Computed values

In2PAs (P-4m2), neutral In vacancy, 32-atom cell; LDA (remark: doubtful: the moment doesn't fit the electron count, so bands are partly filled on this k-mesh); net spin moment of the cell 0.740 μB; largest spin moment on one atom 0.116 μB
VSeO₄ (P2₁/c), chlorine-on-oxygen substitution (next to 1 Se and 1 V), dopant: Cl, 3.12%; PBEsol; net spin moment of the cell 9 μB; largest spin moment on one atom 0.764 μB
WSeTe, indium-on-tungsten substitution in a sheet, on 1 of 12 sublattice sites; WC (remark: doubtful); net spin moment of the cell 0.998 μB
CdZnSSe (R3m), neutral vacant cadmium site, 28-site supercell; revPBE (remark: doubtful: the moment doesn't fit the electron count, so bands are partly filled on this k-mesh); net spin moment of the cell 0.604 μB; largest spin moment on one atom 0.190 μB
GaAlPAs (R3m), neutral native phosphorus interstitial, 28-site supercell; r²SCAN; net spin moment of the cell 1 μB; largest spin moment on one atom 0.214 μB
lead tin fluoride (C222₁), indium-on-tin substitution, on 1 of 4 sublattice sites; PBEsol (remark: doubtful); net spin moment of the cell 1 μB
Mo2SSe3 (P3m1), neutral F interstitial, 24-atom cell; LDA (remark: doubtful); net spin moment of the cell 0.000 μB; largest spin moment on one atom 0.000 μB
β-chromium phosphate, tin-on-phosphorus substitution, dopant: Sn, 16.7%; r²SCAN (remark: not the ground state); net spin moment of the cell 17 μB; largest spin moment on one atom 2.844 μB
2H-silicon carbide (P6₃mc), nitrogen-on-carbon substitution, on 1 of 18 sublattice sites; PBEsol (remark: doubtful); net spin moment of the cell 0.101 μB; largest spin moment on one atom 0.002 μB
In₃AlN₄ (Pm), neutral vacant indium site (site 2 of 3), 32-site supercell; r2SCAN+rVV10; net spin moment of the cell 3 μB; largest spin moment on one atom 0.517 μB
Ag₂HfWS₆ (R3), neutral interstitial lithium, 30-site supercell; LDA (remark: doubtful); net spin moment of the cell 0.001 μB; largest spin moment on one atom 0.000 μB
MgZnGe₂O₆ (R3), neutral zinc-on-germanium antisite (site 2 of 2), 40-site supercell; LDA; net spin moment of the cell 2 μB; largest spin moment on one atom 0.202 μB